DFT results

Calculations on the (110) facet of CsCl-type YCu (4.8-Å-thick slab) with r²SCAN (remark: doubtful: it includes the strain energy of another functional's geometry) yield a surface formation energy of 1.1 J m⁻².

With revPBE+D3(BJ), we obtain for the (100) facet of Ga3PAs2 (Imm2) (7.9-Å-thick slab) (remark: doubtful: it includes the strain energy of another functional's geometry) a surface formation energy of 1.0 J m⁻².

In the lab, ZrO2 (amorphous) shows a mean surface energy of 0.7 J/m² (surface enthalpy, derived from calorimetric data). Calculations on the (100) facet of rutile-type ZrO2 (P4_2/mnm) (9.7-Å-thick slab) with GGA-PBEsol yield a surface formation energy of 1.2 J m⁻².

With GGA-PBE, we obtain for the (11-20) facet of GaAlAsSb (P3m1) (8.3-Å-thick slab) (remark: doubtful: it includes the strain energy of another functional's geometry) a surface formation energy of 0.4 J m⁻².

With GGA-PBEsol, we obtain for the (10-10) facet of wurtzite CdTe (15.7-Å-thick slab) (remark: doubtful: it includes the strain energy of another functional's geometry) a surface formation energy of 0.2 J m⁻².

Calculations on the (100) facet of PdNiSi2 (P2_1) (13.5-Å-thick slab) with GGA-PBEsol yield a surface formation energy of 1.1 J m⁻².

With PET-OMat-S (machine-learned potential), we obtain for the (010) facet of MnFeP2 (Pmn2_1) (10.4-Å-thick slab) a surface formation energy of 2.3 J m⁻².

Calculations on the (11-20) facet of alpha-NaFeO2-type SrHfN2 (R-3m) (4.9-Å-thick slab) with PW91 (remark: doubtful: it includes the strain energy of another functional's geometry) yield a surface formation energy of 1.9 J m⁻².

With PET-OMat-S (machine-learned potential), we obtain for the (10-10) surface of HfZr2N3 (P-3m1) (5.5 Å film) a surface formation energy of 2.3 J m⁻².

Calculations on the (010) facet of LiAuAsCl (Pmmn) (11.9-Å-thick slab) with r2SCAN+SOC (remark: doubtful: it includes the strain energy of another functional's geometry) yield a surface formation energy of 0.5 J m⁻².

With PBE+D3(BJ), we obtain for the (11-20) facet of Ga2BAs3 (P3m1) (3.9-Å-thick slab) (remark: doubtful: it includes the strain energy of another functional's geometry) a surface formation energy of 0.6 J m⁻².

Calculations on the (11-20) facet of GaAlO3 (R3c) (7.3-Å-thick slab) with PET-OMat-S (machine-learned potential) yield a surface formation energy of 1.5 J m⁻².

With MACE-MPA-0 (machine-learned potential), we obtain for the (001) surface of SnGe2O6 (C2/c) (7.9 Å film) a surface formation energy of 1.3 J m⁻².

With GGA-PBE, we obtain for the (11-20) facet of In2GaAlN4 (P3m1) (8.4-Å-thick slab) a surface formation energy of 1.2 J m⁻².

Calculations on the (110) surface of WMoN2 (I4mm) (8.0 Å film) with GGA-PBE yield a surface formation energy of 1.8 J m⁻².

Calculations on the (110) facet of CoNi4Al5 (P4/m) (18.3-Å-thick slab) with GGA-PBE yield a surface formation energy of 2.1 J m⁻².

Calculations on the (110) facet of chalcopyrite-type ZnGeP2 (3.8-Å-thick slab) with LDA (remark: doubtful: it includes the strain energy of another functional's geometry) yield a surface formation energy of 0.9 J m⁻².

Calculations on the (001) surface of ZrS2 (P21/c) (6.2 Å film) with GGA-PBEsol yield a surface formation energy of 0.6 J m⁻².

When Si3N4 (phase not stated) is measured, the mean surface energy is 1.8 J/m² (clean powder surface). Calculations on the (0001) facet of β-Si3N4 (5.9-Å-thick slab) with RPBE (remark: doubtful: it includes the strain energy of another functional's geometry) yield a surface formation energy of 2.4 J m⁻².

Measurements on Ag (Fm-3m) find a mean surface energy of 1.14 J/m² (crystal-vapour). With LDA, we obtain for the (10-10) surface of hcp Ag (P63/mmc) (7.5 Å film) (remark: doubtful: it includes the strain energy of another functional's geometry) a surface formation energy of 1.2 J m⁻².

With r²SCAN, we obtain for the (100) facet of CaBe2Ge2 (P4/nmm) (8.1-Å-thick slab) (remark: doubtful: it includes the strain energy of another functional's geometry) a surface formation energy of 1.0 J m⁻².

As measured, In (I4/mmm) has a mean surface energy of 0.674 J/m² (high temperature, near melting point). Calculations on the (001) facet of face-centered tetragonal In (4.6-Å-thick slab) with GGA-PBE yield a surface formation energy of 0.4 J m⁻².

With PET-OMAD-S (machine-learned potential), we obtain for the (001) facet of MnP-type NiGe (8.6-Å-thick slab) a surface formation energy of 1.5 J m⁻².

With GGA-PBEsol, we obtain for the (0001) facet of akimotoite (MgSiO3) (9.1-Å-thick slab) (remark: doubtful: it includes the strain energy of another functional's geometry) a surface formation energy of 1.0 J m⁻².